Hf4S7Se in P3m1
functional: LAK
calculated smallest direct gap: 1.907 eV

TaGeC2 in P3m1, P3m1 ordering, 25% unlike pairs
functional: LDA
mean density of states in a window of roughly ±0.4 eV centred on EF: 0.221 states/eV per atom
ΔE vs. P63mc order: -92.95 meV per atom

Nb2ZrHf3N6 in P3m1, (0001) plane strained biaxially by +2.4%, remaining dimensions unchanged
functional: LAK
mean density of states in a window of roughly ±0.4 eV centred on EF: 0.381 states/eV per atom

paraelectric SbSI
functional: r2SCAN+rVV10
average electron effective mass: 0.37 m_0